Simulation summary

We ran r²SCAN+rVV10, for the best-conducting or the mean polarisation on AsKS4Zr3 (space group Pmma, no. 51) (wavelength: 633, thickness: 10) (remark: above a zero of ε1 at 0.90 eV that is too damped to count) and found that its energy of the lowest plasmon for the best-conducting or the mean polarisation is 12.75 eV.